First-principles data

Compound, Symmetry, System, Method, Remark, Result
Br2GeI2Rb2, I4/mmm, (001) plane strained biaxially by +2%, GGA-PBEsol, -, harmonic mean of the directional hole effective masses 0.200 m_e; E_strain 3.979 meV/atom; mean in-plane stress σ_∥ (positive = tensile) 0.817 GPa
Ba2CoO6P, Fm-3m, moments aligned ferromagnetically, DFT-LDA, doubtful: it includes the strain energy of another functional's geometry, formation energy from the elements -2.4 eV atom⁻¹
Al2SSe2, Cc, -0.5% strain applied along the [001] axis, GGA-PBEsol, -, E_strain 0.143 meV/atom; uniaxial normal stress (compression negative) -0.334 GPa
Al2CoCuRu2Ti2, P-4m2, -, GGA-PBEsol, -, formation energy from the elements -0.6 eV atom⁻¹